{"compound": "AlGaIn2P3Sb", "space_group": "Cm", "method": "LC-ωPBE", "theoretical E_g^dir [eV]": 5.212}
{"compound": "lithium zinc nitride Li4ZnN2", "space_group": "R-3m", "method": "HSE06", "m_e* [mₑ]": 0.59}
{"compound": "zinc vanadium oxide ZnV2O6", "space_group": "Amm2", "method": "r2SCAN", "remark": "doubtful", "hole effective mass (harmonic mean over directions) [mₑ]": 1.726}
{"compound": "Hg2Mg2Se3Te", "space_group": "P3m1", "system": "ε_biax = +2% in the (0001) plane", "method": "HSE06", "theoretical E_g^dir [eV]": 0.808, "E_strain [meV atom⁻¹]": 5.824, "mean in-plane stress σ_∥ (positive = tensile) [GPa]": 1.548}
{"compound": "Zn5HgS4Se2", "space_group": "P3m1", "method": "PET-OMat-S (machine-learned potential)", "remark": "without LO-TO splitting", "highest optical phonon frequency at Γ [cm⁻¹]": 319}
{"compound": "Y3Bi5O4", "space_group": "C2", "system": "on the lattice of Y3Sc5O4", "method": "PBEsol", "frequency of the lowest Γ-point optical mode (negative values denote imaginary frequencies) [cm⁻¹]": 48.57}
{"compound": "IrLiRb2I4Br2", "space_group": "C2/m", "method": "r2SCAN", "V/N [Å³ per atom]": 36}
{"compound": "AlBN2", "space_group": "R3m", "system": "uniaxially strained by -0.8% along [0001]", "method": "M11", "theoretical bandgap [eV]": 9.7}
{"compound": "Mg2LiNS", "space_group": "P4/mmm", "method": "PET-OMat-S (machine-learned potential)", "frequency of the lowest Γ-point optical mode (negative values denote imaginary frequencies) [cm⁻¹]": 55.09}
{"compound": "AuBGeO4", "space_group": "I-4", "method": "PBEsol", "isotropic shear modulus μ (Hill approximation) [GPa]": 12.60, "Hill-averaged Young's modulus [GPa]": 36.65, "stiffness matrix element C11 [GPa]": 185.5, "stiffness matrix element C12 [GPa]": 105.2, "stiffness matrix element C13 [GPa]": 118.8}
{"compound": "intermetallic Ba2Pd3", "space_group": "Immm", "method": "r2SCAN", "frequency of the lowest Γ-point optical mode (negative values denote imaginary frequencies) [cm⁻¹]": 60.43}
{"compound": "Nb", "space_group": "Fddd", "system": "ε_biax = -0.75% in the (010) plane", "method": "GFN1-xTB (tight binding)", "remark": "doubtful: it relaxed to a cell whose proportions differ from the given one's by over 8%; without LO-TO splitting", "highest optical phonon frequency at Γ [cm⁻¹]": 136}
{"compound": "HfTaAl2", "space_group": "Cmmm", "method": "HSE06", "V/N [Å³ per atom]": 18}
{"compound": "CaBi2ZrO6", "space_group": "R-3", "method": "MACE-MPA-0 (machine-learned potential)", "remark": "without LO-TO splitting", "highest optical phonon frequency at Γ [cm⁻¹]": 620}
{"compound": "La6As2Se3S", "space_group": "C2", "method": "HSE06", "N(E) within ~0.4 eV of E_F [states/eV per atom]": 0.381}
{"compound": "gallium aluminum nitride Ga2AlN3", "space_group": "P3m1", "system": "uniaxially strained by +3% along [0001]", "method": "PBEsol", "frequency of the lowest Γ-point optical mode (negative values denote imaginary frequencies) [cm⁻¹]": 120.8, "lattice thermal conductivity at 300 K, averaged over x, y and z [W/m-K]": 112.8, "κ_ph(300 K) perpendicular to the c axis [W/m-K]": 127.9, "lattice thermal conductivity κ_L along c at 300 K [W/m-K]": 82.60, "κ_l,avg (300 K, no isotope scattering) [W/m-K]": 123.6}
{"compound": "GaCdZnNaO4", "space_group": "I-4", "method": "PBEsol+U", "m_e* [mₑ]": 0.22}
{"compound": "Sr3Bi2", "space_group": "P-3m1", "method": "HSE03", "theoretical E_g^dir [eV]": 0.583}
{"compound": "WNiSi2", "space_group": "Cm", "method": "PBEsol", "V/N [Å³ per atom]": 13}
{"compound": "SnGeSe4", "space_group": "C2", "system": "uniaxially strained by -1% along [100]", "method": "HSE06", "c [Å]": 9.965, "crystal density [g/cc]": 4.549, "⟨d_NN⟩ [Å]": 2.393, "shortest Ge–X distance (X in the first shell) [Å]": 2.362, "maximum first-shell bond length around germanium [Å]": 2.363, "average strain perpendicular to the loading direction [%]": 0.238}
{"compound": "Al2NP", "space_group": "R3m", "method": "revTPSS", "theoretical bandgap [eV]": 0.0}
{"compound": "MgCd2SeSTe", "space_group": "Cm", "system": "+1% biaxial strain in the (001) plane", "method": "PET-OMat-S+D3(BJ) (machine-learned potential)", "frequency of the lowest Γ-point optical mode (negative values denote imaginary frequencies) [cm⁻¹]": 41.35}
{"compound": "Ca2ZnO3", "space_group": "Pnma", "method": "LDA", "remark": "doubtful: it includes the strain energy of another functional's geometry", "heat of formation [eV per atom]": -2.9}
{"compound": "nickel niobium telluride NiNbTe", "space_group": "P3m1", "method": "rVV10", "incompressibility [GPa]": 95}
{"compound": "yttrium zinc germanide YZn2Ge", "space_group": "P4/mmm", "system": "ε_biax = +2.4% in the (001) plane", "method": "PET-OMAD-S (machine-learned potential)", "frequency of the lowest Γ-point optical mode (negative values denote imaginary frequencies) [cm⁻¹]": 34.93}
{"compound": "Heusler InPd2Mg", "system": "in the unit cell of TiPd2In", "method": "HSE06", "N(E) within ~0.2 eV of E_F [states/eV per atom]": 0.307, "average electron speed at the Fermi level [10⁵ m/s]": 11.71}
{"compound": "MnCuGa", "space_group": "P63/mmc", "system": "+2.4% biaxial strain in the (11-20) plane, other dimensions held", "method": "PBEsol", "remark": "without LO-TO splitting", "highest optical phonon frequency at Γ [cm⁻¹]": 254}
{"compound": "intermetallic Hg2Al", "space_group": "Cmmm", "method": "SCAN+rVV10", "remark": "doubtful: it relaxed to a cell whose proportions differ from the given one's by over 8%", "heat of formation [eV per atom]": 0.1}
{"compound": "intermetallic MgScPtRh", "space_group": "F-43m", "method": "r2SCAN+rVV10", "heat of formation [eV per atom]": -1.0}
{"compound": "Mo3Ti3Ge2Si", "space_group": "P-62m", "system": "uniaxially strained by -1% along [0001]", "method": "PET-MAD-S 1.6 (machine-learned potential)", "remark": "without LO-TO splitting", "highest optical phonon frequency at Γ [cm⁻¹]": 434}
{"compound": "MgSbSe2I", "space_group": "C2/m", "system": "uniaxially strained by -1.6% along [100]", "method": "r2SCAN", "theoretical E_g^dir [eV]": 1.540}
{"compound": "Sn2ZrS5Se", "space_group": "Cm", "method": "rVV10", "remark": "without LO-TO splitting", "highest optical phonon frequency at Γ [cm⁻¹]": 314}